compound	case	functional	remark	IR intensity per cell with the field normal to the surface [km/mol]
(101) surface of α-cristobalite SiO2 with 4.9 Q³ silanols/nm²	band of the O-H stretch of hydrogen-bonded OH bonded to Si (the lower in wavenumber of 2 such; one mode per cell) at the reacting site after the step O-H* + Hf(MeCp)2Me(OMe) → O-Hf(MeCp)2(OMe)* + CH4, slab model with a cell area of 1.6 nm²	PBEsol	not checked against measurements; the product may have lower forms	1.6
NH2/H-terminated Si(100)-(2×1) (one of each per dimer, all NH2 on the same side of the dimer row)	band of the rock of CH3 bonded to Si (the 3rd highest in wavenumber of 3 such; 2 modes per cell) at the reacting site after the step N-H* + SiMe3(NMe2) → N-SiMe3* + HNMe2, slab model with a cell area of 1.2 nm²	rev-vdW-DF2	not checked against measurements; the product may have lower forms	0.1